{"compound": "CsSbI6", "space_group": "R-3m", "method": "r2SCAN meta-GGA", "volume [Å³/atom]": 45}